r2SCAN+D4 run on Cd3SSe2 (Cm), neutral V(Cd) (site 6 of 6), pure-element reservoirs, 36-atom supercell (remark: doubtful: it includes the strain energy of another functional's geometry) finished: energy of formation = 4.20 eV
DFT-r2SCAN run on ferroelectric NbLiO3 (R3c), neutral V(Li), pure-element reservoirs, 40-atom supercell (remark: doubtful: it includes the strain energy of another functional's geometry) finished: energy of formation = 5.68 eV